{"formula": "NH₂/NH-terminated amorphous Si₃N₄ (4.3 NH₂/nm², 4.3 NH/nm²)", "case": "reaction Ru(tmm)(CO)3 → Ru(tmm)(CO)2* + CO (Ru(tmm)(CO)3 = tricarbonyl(trimethylenemethane)ruthenium) at a full inhibitor layer of benzotriazole (bound by benzotriazole + NH2* → C6H4N3* + NH3; 3.4 per nm²), less one molecule per cell,, supercell area of 1.16 nm²", "xc": "ωB97M-V//r2SCAN+rVV10", "remark": "not checked against measurements; an unconfirmed saddle; its edge-sharing tetrahedra may be unusually reactive; one patch of a glass that a learned potential made; the slab has a lower form", "transition-state energy (relative to the separated reactants) [eV]": 0.83, "activation barrier (from the adsorbed state) [eV]": 1.65, "shift of the transition-state energy by the inhibitor (inhibited less uninhibited surface, each at its best site) [eV]": -0.02}
{"formula": "near-interfacial V_O in an amorphous Al₂O₃/InGaZnO₄ bilayer, both layers amorphous", "case": "6.4 angstroms inside the InGaZnO₄ (amorphous) from interface 1", "xc": "r²SCAN", "remark": "one site in one model; one charge is only metastable; the glass itself may hold the carrier; the defect moves or rebonds away from this site; a lower structure may be missing; the same calculation in HSE06 missed its lab check", "transition level above valence band of amorphous InGaZnO4 (+2/0) [eV]": 2.11}
{"formula": "amorphous SiO₂ surface bearing 4.1 OH groups per nm²", "case": "reaction O-[C5H13O2Si]* + Ru(EtCp)(dmpd) → O-Ru(EtCp)* + [C5H13O2Si]dmpd (Ru(EtCp)(dmpd) = (2,4-dimethylpentadienyl)(ethylcyclopentadienyl)ruthenium) at a full inhibitor layer of trimethoxy(propyl)silane (bound by Si(nPr)(OMe)3 + H* → SiC5H13O2* + CH4O; 2.8 per nm²), less one molecule per cell,, supercell area of 1.45 nm²", "xc": "HSE06-D3(BJ)//r2SCAN+rVV10", "remark": "not checked against measurements; one patch of a glass that a learned potential made; the slab has a lower form", "reaction energy (from the separated reactants to the adsorbed products) [eV]": 2.17}
{"formula": "In₂O₃ with an amorphous structure", "case": "O atom (bonded to 4 In; 2.79 Å from the defect) at interstitial H (charge -1; as a hydroxyl; nearest metals In at 2.6 Å, In at 2.7 Å, In at 3.0 Å, In at 3.1 Å and In at 3.2 Å)", "xc": "r²SCAN", "remark": "such values missed their lab check; a learned potential made the glass; it may ionize in a larger cell; metals trap two of the electrons, and in HSE06 such forms are almost never as stable as charge +1; includes a lasting rearrangement of the glass", "quadrupole coupling C_Q of ¹⁷O [MHz]": 1.87, "field-gradient asymmetry η": 0.70}
{"formula": "amorphous TiO2 with 4.1 OH per nm²", "case": "reaction Ru(tmm)(CO)3 → Ru(tmm)(CO)2* + CO (Ru(tmm)(CO)3 = tricarbonyl(trimethylenemethane)ruthenium), 1.46 nm² cell, gas at 10 Pa", "xc": "transition-state theory on optB88-vdW//r2SCAN+rVV10", "remark": "r2SCAN+rVV10 missed its lab check on sticking probabilities; a lower path may exist; one patch of a glass that a learned potential made; with estimated vibrations", "log10 of the net rate per site in s⁻¹, ignoring competing reactions (150 °C)": -10.1, "log10 of the net rate per site in s⁻¹, ignoring competing reactions (250 °C)": -8.3, "log10 of the net rate per site in s⁻¹, ignoring competing reactions (350 °C)": -7.1, "log10 of the net rate per site in s⁻¹, ignoring competing reactions (450 °C)": -6.2}
{"formula": "otherwise H-covered Si(001)-2×1", "case": "band of the Ge-C stretch of CH3 bonded to Ge (one mode per cell) at the reacting site after the step SiH3CH3(g) → SiH3* + CH3* (at neighbouring atoms of two dimers in one row (bare Ge and bare Ge)), 2.4 nm² cell", "xc": "GGA-PBEsol", "remark": "not checked against measurements; the product may have lower forms", "infrared intensity (per cell, field normal to the surface) [km/mol]": 2.2}
{"formula": "a-In-Zn-O (cation ratio In:Zn = 1:1)", "case": "O atom (of a hydroxyl; neighbours In at 2.15 Å (which has 6 O), In at 2.18 Å (6 O), In at 2.54 Å (6 O); H at 0.993 Å; 0.99 Å from the defect) at interstitial H (charge +1; as a hydroxyl; nearest metals In at 2.6 Å, Zn at 2.6 Å, In at 2.7 Å, In at 2.9 Å and In at 3.0 Å), spectral broadening 1 eV, measured ZnO peak used as the energy calibration standard", "xc": "r2SCAN with half a core hole", "remark": "such values missed their lab check; a learned potential made the glass; includes a lasting rearrangement of the glass", "onset of the O K-edge absorption (where the cross-section reaches 0.25 Mb) [eV]": 533.08, "centroid of the O K-edge absorption (over 528 to 548 eV) [eV]": 540.19, "peak energy of the O K-edge absorption (1st of 4 peaks) [eV]": 534.5, "peak energy of the O K-edge absorption (2nd of 4 peaks) [eV]": 537.8, "peak energy of the O K-edge absorption (3rd of 4 peaks) [eV]": 539.8, "peak energy of the O K-edge absorption (4th of 4 peaks) [eV]": 542.6}
{"formula": "inward hopping of H at the Al termination of Al₃Ta(110)", "case": "most weakly bound atom of a 10.0 atoms/nm² H adlayer (7 per cell), the rest remaining adsorbed, from its most stable subsurface site within 2.15 Å of the surface to its most stable site at a depth of 2.15–5 Å", "xc": "r2SCAN+rVV10 on rescaled rev-vdW-DF2 geometries", "remark": "not checked against measurements; a lower route may have been missed", "overall barrier (without zero-point energy) [eV]": 1.09}
{"formula": "SiO2 on Si0.75Ge0.25(001) strained to Si", "case": "Si dangling bond (backed by two Si and one Ge, a centre of the Pb family) near the interface, 0.9 Å into the Si0.75Ge0.25 from interface 1", "xc": "HSE", "remark": "one site in one model; this method failed its lab check on Si and SiC", "vertical level above valence band of Si0.75Ge0.25 (charge 0 to -1) [eV]": 1.00, "relaxation energy after the vertical transition (charge 0 to -1) [eV]": 0.44, "vertical level above valence band of Si0.75Ge0.25 (charge -1 to 0) [eV]": 0.12, "relaxation energy after the vertical transition (charge -1 to 0) [eV]": 0.44, "mass-weighted displacement ΔQ between the charge states (0/-1) [amu^½ Å]": 3.3}
{"formula": "dissociation step *CCHCCCH(C)O → *CCHCC + *CCHO on the (10-15) facet of Ru", "xc": "r2SCAN+rVV10//rev-vdW-DF2", "remark": "the same calculation in rev-vdW-DF2 missed its lab check", "activation barrier from the adsorbed reactant [eV]": 0.50}
{"formula": "clean Ru(0001) vs. SiOCH modelled as methylated a-SiO₂ with 2.8 Si-CH₃/nm² and 1.4 OH/nm²", "case": "initial uptake of (benzene)(1,3-cyclohexadiene)ruthenium after the inhibitor bis(dimethylamino)dimethylsilane (100 Pa; a layer with a one-molecule gap in each cell wherever it stays, which leaves SiOCH with none), under 10 Pa of precursor", "xc": "transition-state theory on r2SCAN+rVV10 (no better than guessing on published processes)", "remark": "this method missed its lab check on sticking probabilities; first steps on ideal surfaces, not a film's selectivity; one patch of a glass that a learned potential made; the limits are for a further step that takes 1 s or no time; the slab may have a lower form; this approach missed its lab check on selectivity; uptake on Ru(0001) may be too high; uptake on SiOCH may be too low", "lower limit of log10 of the uptake rate on Ru(0001) over that on SiOCH (150 °C)": 9.9, "lower limit of log10 of the uptake rate on Ru(0001) over that on SiOCH (250 °C)": 9.2, "lower limit of log10 of the uptake rate on Ru(0001) over that on SiOCH (350 °C)": 8.8, "upper limit of log10 of the uptake rate on Ru(0001) over that on SiOCH (150 °C)": 12.4, "upper limit of log10 of the uptake rate on Ru(0001) over that on SiOCH (250 °C)": 13.8, "upper limit of log10 of the uptake rate on Ru(0001) over that on SiOCH (350 °C)": 14.7}
{"formula": "elementary step CH₂C(CH)O* + * → CH₂C(C)O* + H* on Pt(111)", "xc": "harmonic transition-state theory on rev-vdW-DF2", "remark": "this method missed its lab check on barriers", "log10 of the forward rate constant in s⁻¹ (200 °C)": 9.2, "log10 of the forward rate constant in s⁻¹ (300 °C)": 9.9, "log10 of the forward rate constant in s⁻¹ (400 °C)": 10.4, "log10 of the backward rate constant in s⁻¹ (300 °C, per site at unit coverages)": 8.1}
{"formula": "Sn_6 cluster on graphene", "case": "putative global minimum, unreacted with the surface", "xc": "rev-vdW-DF2", "remark": "the same calculation in r2SCAN+rVV10 missed its lab check; the program warned about an electronic state", "binding energy per atom against free atoms (positive if bound) [eV]": 2.75}
{"formula": "Co(tmeda)Cl2 adsorbed on Co/Si-terminated CoSi(100)", "case": "tmeda: tetramethylethylenediamine", "xc": "rev-vdW-DF2", "zero-point energy change on adsorption [eV]": 0.06, "net Bader charge on the adsorbate [e]": -0.73, "work function change on adsorption (one adsorbate per 1.56 nm²) [eV]": -0.74, "highest harmonic wavenumber of the adsorbate [cm-1]": 3066}
{"formula": "Pt₂Al₃", "sg": "P-3m1, no. 164", "case": "stoichiometric composition", "xc": "r2SCAN + transition-state theory with r2SCAN vibrations", "remark": "this method missed its lab check on diffusion in compounds; a lower path may exist", "Arrhenius activation energy at 300 °C of the net-transport (not tracer) diffusivity of whole formula units (in the basal plane) [eV]": 3.79, "log10 of the net-transport (not tracer) diffusivity of whole formula units in cm²/s at 100 °C (in the basal plane)": -51.4, "log10 of the net-transport (not tracer) diffusivity of whole formula units in cm²/s at 300 °C (in the basal plane)": -33.5, "log10 of the net-transport (not tracer) diffusivity of whole formula units in cm²/s at 400 °C (in the basal plane)": -28.6, "prefactor of the net-transport (not tracer) diffusivity of whole formula units (in the basal plane) [cm²/s]": 0.7, "activation volume of the net-transport (not tracer) diffusivity of whole formula units (in the basal plane) [atomic volumes]": -0.22}
{"formula": "Mo(PF₃) on Mo/N-terminated β-Mo₂N(001)", "xc": "rev-vdW-DF2", "remark": "this method missed its lab check", "formation energy (against Mo(s), HF(g), PH3(g) and H2(g)) [eV]": -0.80}
{"formula": "bare RuAl(110)", "case": "Ru atom (in C10H9Ru; bonded to 8 C, and to 2 Al and 2 Ru of the surface) of reacted RuCp2 (split into C10H9Ru (on Al and Ru) and H (on Ru)), coverage 1.00 per nm²", "xc": "r2SCAN+rVV10", "remark": "other products may be lower", "shortest bond length Ru-C [Å]": 2.09, "longest bond length Ru-C [Å]": 2.35, "shortest bond length Ru-Al (to the surface) [Å]": 2.62, "longest bond length Ru-Al (to the surface) [Å]": 2.89, "shortest bond length Ru-Ru (to the surface) [Å]": 2.99, "longest bond length Ru-Ru (to the surface) [Å]": 3.03}
{"formula": "Au", "sg": "Fm-3m, no. 225", "case": "oxygen in an interstitial position, lowest-energy site, O coordinated by 4 Au, relative to gas-phase O₂", "xc": "PBEsol on rescaled r2SCAN geometries", "remark": "the same calculation in r2SCAN missed its lab check on heats of solution", "solution energy (without zero-point energy) [eV]": 1.34, "solution energy (with zero-point energy from r2SCAN) [eV]": 1.36}
{"formula": "hydroxylated monoclinic ZrO₂(-111) with 4.5×10¹⁴ cm⁻² bridging OH groups", "case": "reaction OH* + EtSH → SEt* + H2O (surface group's replacement), surface supercell of 1.33 nm²", "xc": "r2SCAN+rVV10", "zero-point correction to the adsorption energy before reaction [eV]": 0.05}
{"formula": "gas-phase DEA reaction HCS + e⁻ → CS + H⁻", "xc": "r2SCAN-D4//ωB97X-D3(BJ)", "remark": "not checked against measurements", "thermochemical threshold energy at 0 K [eV]": 1.74}
{"formula": "monoclinic HfO₂", "sg": "P2₁/c, no. 14", "case": "nitrogen–nitrogen defect pair (N_O–N_O), charge +2, spin 1, on the O site with 3 Hf at a mean 2.08 Å and the O site with 3 Hf at a mean 2.08 Å, about C1 symmetry", "xc": "r2SCAN on HSE06 geometries", "remark": "such values missed their lab check; not corrected for spin contamination; values under 150 MHz may be the supercell's", "zero-field splitting D (spin-spin part only) [MHz]": 18485, "size of the zero-field splitting E (spin-spin part only) [MHz]": 88}
{"formula": "amorphous oxide with a metal composition of In:Ga:Zn = 1:2:1", "case": "Ga atom (bonded to 4 O; 3.42 Å from the defect) at interstitial H (charge +1; as a hydroxyl; nearest metals In at 2.7 Å, Ga at 2.9 Å, In at 2.9 Å, Ga at 3.2 Å and Ga at 3.3 Å)", "xc": "r²SCAN", "remark": "not checked against measurements; a learned potential made the glass; includes a lasting rearrangement of the glass; without the cell's charged background, about 0.2 eV higher per unit of positive charge; with the core hole its sign may differ", "initial-state Ga 1s binding-energy shift (relative to its element's mean in the defect-free film) [eV]": 0.27, "initial-state Ga 1s binding-energy shift (relative to the same atom without the defect) [eV]": -0.01}
{"formula": "antipolar Pbca-ZrO₂ with 6.25% of the host cations replaced by cerium", "case": "lattice-matched to the polar phase's (111) plane under -3% biaxial strain, own minimum-energy orientation, cation disorder from a single Zr₃₀Ce₂O₆₄ SQS", "xc": "HSE06 on r2SCAN+rVV10 geometries", "remark": "not checked against measurements", "calculated band gap (counting any defect levels) [eV]": 4.3}
{"formula": "Ge", "case": "nickel on a lattice site, total magnetization (μB): 2 for q = 0, 1 for q = -1", "xc": "HSE", "remark": "the spin is unsure; from an extrapolated curve; such values missed their lab check", "relaxation energy (charge 0, from the geometry of charge -1) [eV]": 0.14, "Huang Rhys factor (charge 0, from the geometry of charge -1)": 19}
{"formula": "amorphous oxide with a metal composition of In:Ga:Zn = 3:1:2", "case": "Zn atom (bonded to 4 O; 3.54 Å from the defect) at an O vacancy holding one H (charge +1; as H on metal; the missing O was bonded to 1 In, 1 Ga and 2 Zn; nearest metals Zn at 2.0 Å, Zn at 2.0 Å, In at 2.5 Å, Ga at 2.9 Å and Ga at 3.2 Å)", "xc": "HSE06 on r2SCAN geometries", "remark": "such values missed their lab check; a learned potential made the glass", "quadrupole coupling C_Q of ⁶⁷Zn [MHz]": -15.0}
{"formula": "zinc-blende GaP", "sg": "F-43m", "case": "Co on Ga's site, in its lowest form at each charge", "xc": "HSE", "remark": "not checked against measurements", "transition level above valence band (0/-1) [eV]": 0.11, "pressure coefficient of the transition level's height above the valence band (0/-1) [meV/GPa]": 4, "pressure coefficient of the transition level's depth below the conduction band (0/-1) [meV/GPa]": -24, "observed": "GaP (zincblende, F-43m): defect level above the valence band = 0.41 eV (for Co, acceptor)"}
{"formula": "TiCl₄ adsorbed on freestanding monolayer h-BN", "case": "0.74 intact molecules per nm²", "xc": "r2SCAN+rVV10", "remark": "not checked against measurements", "adsorption energy (negative if bound) [eV]": -0.39}
{"formula": "gas-phase unimolecular decomposition of the SiF(OH)₂ cation to the SiF(OH) cation and neutral OH", "xc": "ωB97M-V//ωB97X-D3(BJ)", "remark": "not checked against measurements", "dissociation energy at 0 K [eV]": 5.79}
{"formula": "B on Ta's site in amorphous Ta50Si20N30", "case": "mean over sites", "xc": "PBEsol on r2SCAN geometries", "remark": "not checked against measurements; a learned potential made the glass; some hops differ from the host atom's; sites were chosen for an easy hop of the host's atom", "binding energy to a neighbouring Ta vacancy (positive if they attract) [eV]": -0.10, "activation energy of the vacancy hop relative to Ta's own (barrier difference less binding) [eV]": -0.81}
{"formula": "reaction RhF6(g) + Al(CH3)3(g) + 3 H2(g) → RhAl(s) + 3 CH3(g) + 6 HF(g)", "xc": "ωB97M-V with measured sublimation enthalpies and rev-vdW-DF2's formation energy of the solid", "remark": "this method missed its lab check", "reaction enthalpy at 298 K [eV]": -7.36}
{"formula": "a-InGaZnO₄ (low density, 4.75 g/cc)", "case": "Ga atom (bonded to 4 O at 1.81 to 1.91 Å) (the highest in coupling of 3 such), sample 6, generated by quenching, no defect introduced", "xc": "r²SCAN", "remark": "such values missed their lab check; a learned potential made the glass", "quadrupole coupling C_Q of ⁷¹Ga [MHz]": 17.9, "field-gradient asymmetry η": 0.73}
{"formula": "transition state in the aqueous cleavage of the Si-O bond of Si(CH3)3-OSi(OH)3 (a cluster model of a silylated oxide or low-k film) by HF with HCl", "case": "3 further explicit waters, etchant at 1 mol/L, its parts already together, direct path with no adduct; at this point: Si-F forms, Si-O breaks and 2 H transfers", "xc": "B3LYP-D4/C-PCM", "Si-O distance (bond to the leaving group) [Å]": 1.945, "magnitude of the imaginary frequency [cm-1]": 267, "Si-F distance (forming bond) [Å]": 2.137, "angle between the forming bond and the bond to the leaving group [degrees]": 174}